First-principles data

Compound	Case	Functional	Remark	Result
an O vacancy near the interface of amorphous HfO2 on monolayer WS2	5.1 Å into the amorphous HfO2 from interface 2, at a site bonded to 3 Hf, Fermi level at the VBM of monolayer WS2, against O2 molecules	r2SCAN+rVV10	one site in one model; not checked against measurements	ΔE_f, charge state +1 4.97 eV; ΔE_f, charge state 0 7.05 eV
AlH(CH₃) adsorbed on the mixed aluminum/iridium-terminated (110) face of IrAl already covered with 7.8 chlorine atoms per square nanometer	supercell area of 1.02 nm²	optB88-vdW//rev-vdW-DF2	the same calculation in rev-vdW-DF2 missed its lab check on clean surfaces; the layer rearranges into a higher form than its reference, and a lower one may exist	energy of formation from Al(s) and CH₄(g) -1.64 eV